According to HSE06 on r²SCAN geometries, a Ga atom (bonded to 5 O at 1.85 to 2.15 Å) in reduced-density amorphous InGaZnO4 (ρ = 5.24 g cm⁻³) (melt-quench model no. 2, without defects) (remark: such values missed their lab check; a learned potential made the glass) has a ⁷¹Ga NMR quadrupolar coupling parameter C_Q of -18.0 MHz.